| compound | case | method | remark | result |
|---|---|---|---|---|
| surface reaction TiBr4* + AlH2* → AlH2Br* + TiBr3* on the Al-terminated γ-TiAl(110) surface | - | optB88-vdW//rev-vdW-DF2 | this method puts whole depositions too far uphill; a bond is so stretched that an adsorbate may be little more than its pieces | reaction energy (each species adsorbed separately) -0.13 eV |
| dissociation of adsorbed AlF2I into adsorbed AlFI and F on the Al/Rh-terminated RhAl(110) surface | - | optB88-vdW//rev-vdW-DF2 | this method puts whole depositions too far uphill; a pose with a barely broken bond is lower | reaction energy (each species adsorbed separately) 0.46 eV |
| CH3CCHC* → CH2CCHC* + H* on Rh(111) | - | RPBE//rev-vdW-DF2 | not checked against measurements | reaction energy (each species adsorbed separately) -0.03 eV |
| IrH(PF3)4_ads + H_ads → Ir(PF3)4_ads + H2_ads over IrSi(011) with Si termination (cell axes b < a < c) | - | RPBE//rev-vdW-DF2 | this method puts whole depositions too far uphill | reaction energy (each species adsorbed separately) 0.67 eV |
| a-SiO2 with an OH site density of 4.1 sites/nm² | reaction O-H* + AlMe2(OiPr) → O-AlMe(OiPr)* + CH4 (AlMe2(OiPr) = isopropoxodimethylaluminium) at a full inhibitor layer of acetic acid (bound by AcOH + OH* → C2H3O2* + H2O; 3.4 per nm²), lateral cell area: 1.45 nm² | optB88-vdW//r2SCAN+rVV10 | not checked against measurements; one patch of a glass that a learned potential made; the separated products may be too high; the slab has a lower form | reaction energy (from the separated reactants to the separated products) -2.44 eV |
| non-crystalline Si3N4 with 4.3 surface NH2 and 4.3 surface NH per square nanometer | reaction N-H* + Ru(tmm)(CO)3 → N-Ru(CO)3(tmm·H)* (Ru(tmm)(CO)3 = tricarbonyl(trimethylenemethane)ruthenium) at a full inhibitor layer of butylamine (bound by BuNH2 → C4H11N*; 1.7 per nm²), less one molecule per cell,, lateral cell area: 1.16 nm² | ωB97M-V//r2SCAN+rVV10 | not checked against measurements; its edge-sharing tetrahedra may be unusually reactive; one patch of a glass that a learned potential made; the slab has a lower form | reaction energy (from the separated reactants to the adsorbed products) -0.12 eV |
| the reaction MoO(NH2)Cl* → MoO(NH2)* + Cl* on Mo/N-terminated β-Mo2N(001) | - | r2SCAN+rVV10//rev-vdW-DF2 | this method puts whole depositions too far uphill | reaction energy (each species adsorbed separately) -0.19 eV |
| CH3CHCH2* → CH2CHCH2* + H* step on the Si-terminated PtSi(011) slab (axes b < a < c) | - | optB88-vdW//rev-vdW-DF2 | not checked against measurements | reaction energy (each species adsorbed separately) 0.03 eV |